DFT results

Zr2NbCN2 [I4/mmm], (001) surface, 13.7 Å film
functional: HSE06
remark: doubtful: it includes the strain energy of another functional's geometry
specific surface energy: 1.09 J m⁻²

Ca3RhCu [Pmmn], (001) surface, 12.9 Å film
functional: r²SCAN+SOC
remark: doubtful: it includes the strain energy of another functional's geometry
specific surface energy: 0.64 J m⁻²

(110) Hf3Te surface [I-4], 7.9 Å film
functional: MS1
remark: doubtful: it includes the strain energy of another functional's geometry
specific surface energy: 1.20 J m⁻²

(001) Zn4Ag surface [Immm], 13.6 Å film
functional: PET-OMat-S (machine-learned potential)
specific surface energy: 0.94 J m⁻²